* Ge2As2Se5 (P-3m1), electrons: r2SCAN + spin-orbit coupling (remark: The undoped crystal's own electrons and holes change the coefficient by 10 μV/K or more up to 10¹⁸ per cm³ at 600 K and up to 10¹⁹ at 900 K, and the second set's often at heavier doping and lower temperature too. Those values hang on the gap, and on giving electrons and holes the same relaxation time. r2SCAN usually makes a gap too narrow. HSE06 gives these bands a gap of 0.70 eV) Seebeck coefficient (1e+18 cm⁻³ doping, 900 K) -24 μV K⁻¹